Simulation summary

MgCd<sub>3</sub>O<sub>4</sub> (Pm) was studied in SevenNet-l3i5+D3(BJ) (machine-learned potential), where its atomic volume equals 15 Å³ per atom.
a TiGeSi(010) slab (C2/c) (16.7 Å thick layer) was studied in PBE, where its DOS within ~0.2 eV of E<sub>F</sub> equals 0.483 states/eV per atom.
A neutral In-on-Li antisite in LiIn (Pm-3m) (32-atom cell) was studied in PBEsol, where its DOS within ~0.4 eV of E<sub>F</sub> equals 0.314 states/eV per atom.
Within SevenNet-l3i5 (machine-learned potential), the neutral nitrogen vacancy (V<sub>N</sub>) in GdInN<sub>2</sub> (R-3m) (28-atom supercell, referenced to the pure elements) is found to have a formation energy of 1.9 eV.
A neutral native zirconium interstitial (Zr<sub>i</sub>) in hafnium zirconate (P-4m2) (24-atom simulation cell) was studied in WC, where its calculated widest band gap in the vicinity of the Fermi level equals 1.940 eV and its calculated occupied-unoccupied gap equals 1.053 eV.
a Sn<sub>2</sub>CGe(11-20) slab (P3m1) (5.9 Å thick layer) was studied in PBE, where its vacuum work function equals 4.1 eV.
Within PBE, a rocksalt silver monochloride(001) slab (Fm-3m) (16.9 Å thick layer) is found to have a mean nearest-neighbor separation of 2.780 Å, a separation of the film's two opposite outermost atomic planes of 14.15 Å and a shortest interatomic contact of 2.745 Å.
Within PBEsol, a lithium iodide(001) slab (Fm-3m) (8.9 Å thick layer) is found to have a surface energy σ of 0.1 J m-2.